formula	symmetry	functional	remark	result
Zn₂(TeO₃)Cl₂	Pccn, orthorhombic	r²SCAN+rVV10	-	formation energy -1.4 eV/atom
Mg₅AgAu₆	Immm, orthorhombic	r²SCAN	metallic, and in good metals electrons carry most of the heat	bulk over shear modulus 3.88; longitudinal sound speed 3.40 km/s; transverse sound speed 1.49 km/s; mean sound speed 1.68 km/s; Debye temperature 193 K; minimum lattice thermal conductivity 0.53 W/(m K)
ZrCu₂	I4/mmm, tetragonal	r²SCAN	-	volume 15 Å³/atom
Sr₂InWO₆	P2₁/c, monoclinic	HSE06	-	calculated least direct gap 1.56 eV
K₄Na₂Pd(HIO₆)₂·8H₂O	P-1, triclinic	r²SCAN	-	elastic constant (C44) 13.3 GPa; elastic constant (C55) 4.7 GPa; elastic constant (C66) 16.1 GPa; elastic constant (C14) -1.6 GPa; elastic constant (C15) 1.7 GPa; elastic constant (C16) -0.1 GPa
La₂GaAs	Cmcm, orthorhombic	r²SCAN+rVV10	-	colour CIELAB (L*) 70; colour CIELAB (a*) -2; colour CIELAB (b*) 2; colour CIELAB (C*) 3
Pd₄Cu₂Ag	R-3m, rhombohedral	r²SCAN	-	shear modulus 51.0 GPa; Young's modulus 138 GPa; Poisson ratio 0.36; density 10.9 g/cm³; hydrostatic bulk modulus 163 GPa; universal anisotropy index 0.25
Y₃S₂	R-3m, rhombohedral	r²SCAN	-	unscreened plasma energy of free electrons 2.95 eV; lowest plasmon 12.94 eV; plasmonic quality −ε1/ε2 at 633 nm 0.43; sunlight absorbed by an opaque piece 46 %; daylight through a 10 nm film 48 %; width of hyperbolic range 0.00 eV
CaCuSn₂	Immm, orthorhombic	r²SCAN	-	colour CIELAB (L*) 79; colour CIELAB (a*) 2; colour CIELAB (b*) 1; colour CIELAB (C*) 2
ordered Ba₀.₂₅Sr₀.₅Ca₀.₂₅	Pmm2, orthorhombic	r²SCAN	-	nearest neighbours (Sr–Ca) 4.17 Å; nearest neighbours (Ba–Sr) 4.19 Å
MgBeS₂	Cm, monoclinic	r²SCAN	-	electron density of states mass 0.95 m_e; effective density of conduction states at 300 K 2.3e+19 per cm³; distance to the next conduction band 0.93 eV; hole mass 0.95 m_e; hole density of states mass 2.0 m_e; effective density of valence states at 300 K 7.2e+19 per cm³
Hf₂TlC MAX phase	-	r²SCAN	-	colour CIELAB (L*) 78; colour CIELAB (a*) -2; colour CIELAB (b*) 5; colour CIELAB (C*) 5